Computed values

| Formula | Case | Functional | Remark | Result |
|---|---|---|---|---|
| Cu(100) (clean surface) | ordered monolayer of the sulfonic acid C18H38O3S (R-SO3H → RSO3* + ½ H2, R = octadecyl), 4.51 molecules per nm², 2 per cell | optB88-vdW on rev-vdW-DF2 geometries | not checked against measurements; noisy by about 0.05 eV | work function of the bare surface 4.83 eV |
| orthorhombic (Pca2_1) Hf0.5Zr0.5O2(001) ferroelectric capacitor with Mo(110) electrodes at zero bias | 8 cation planes thick, ordered alloy, bcc Mo strained to fit the film, abrupt single-domain model, polarization counted from cubic fluorite, with Ta in place of all the outermost cations and 1/2 O added for each outermost cation at its top interface, polarized away from the top interface | PBEsol with a finer k-mesh on r2SCAN+rVV10 geometries | the same calculation in HSE06 missed its lab check | electron injection barrier at the electrode from which the polarization points away 1.73 eV; conduction-band offset from the electrode Fermi level (P toward the interface) 1.24 eV; p-type Schottky barrier with polarisation pointing away from the interface 2.32 eV; p-type SBH (polarization into the interface) 2.82 eV |